1. BaInGe in #156: DFT-r2SCAN small-sphere absorption in water over the 400–700 nm range 13 μm²/μm³, small-sphere absorption in water over the 700–1350 nm range 5.4 μm²/μm³
2. TiRu3Ga2 in #123: DFT-r2SCAN small-sphere absorption in water over the 400–700 nm range 7.9 μm²/μm³, small-sphere absorption in water over the 700–1350 nm range 8.3 μm²/μm³
3. hexagonal close-packed Eu: DFT-r2SCAN small-sphere absorption in water over the 400–700 nm range 28 μm²/μm³, small-sphere absorption in water over the 700–1350 nm range 7.0 μm²/μm³
4. Y4Mg3 in #139: DFT-r2SCAN small-sphere absorption in water over the 400–700 nm range 22 μm²/μm³, small-sphere absorption in water over the 700–1350 nm range 6.1 μm²/μm³
5. W2Ru3Ir3 in #6: DFT-r2SCAN small-sphere absorption in water over the 400–700 nm range 5.7 μm²/μm³, small-sphere absorption in water over the 700–1350 nm range 3.0 μm²/μm³
6. ZrCu2Al2 in #139: DFT-r2SCAN small-sphere absorption in water over the 400–700 nm range 14 μm²/μm³, small-sphere absorption in water over the 700–1350 nm range 6.3 μm²/μm³
7. Mg3NbPd4 in #123: DFT-r2SCAN small-sphere absorption in water over the 400–700 nm range 21 μm²/μm³, small-sphere absorption in water over the 700–1350 nm range 4.1 μm²/μm³
8. WFe4Pd in #216: DFT-r2SCAN small-sphere absorption in water over the 400–700 nm range 11 μm²/μm³, small-sphere absorption in water over the 700–1350 nm range 3.6 μm²/μm³
9. CaY3S4 in #139: DFT-r2SCAN small-sphere absorption in water over the 400–700 nm range 55 μm²/μm³, small-sphere absorption in water over the 700–1350 nm range 3.9 μm²/μm³
10. Mg2RhGa3 in #15: DFT-r2SCAN small-sphere absorption in water over the 400–700 nm range 11 μm²/μm³, small-sphere absorption in water over the 700–1350 nm range 3.7 μm²/μm³
11. La3RhCu2In3 in #189: DFT-r2SCAN small-sphere absorption in water over the 400–700 nm range 17 μm²/μm³, small-sphere absorption in water over the 700–1350 nm range 6.3 μm²/μm³
12. BaSr3Pd in #221: DFT-r2SCAN small-sphere absorption in water over the 400–700 nm range 46 μm²/μm³, small-sphere absorption in water over the 700–1350 nm range 9.9 μm²/μm³